When Zr₃Sn [Cmcm, orthorhombic] is calculated with DFT-r2SCAN, the Drude plasma frequency is 2.81 eV, the rms band velocity at the Fermi level is 3.17 ×10⁵ m/s, the ρλ is 21.4 ×10⁻¹⁶ Ω m², the lowest free-carrier plasma energy is 2.52 eV, the largest intraband plasma frequency is 2.99 eV and the electrical resistivity times electron mean free path (ρ·λ) for transport along the best axis is 19.4 ×10⁻¹⁶ Ω m².
We ran DFT-r2SCAN on ZnIn₁₂Bi₃ [P4/mmm, tetragonal] and found that its first-neighbor distance r(In–In) is 3.16 Å, its dNN(Zn–In) is 3.16 Å and its dNN(In–Bi) is 3.29 Å.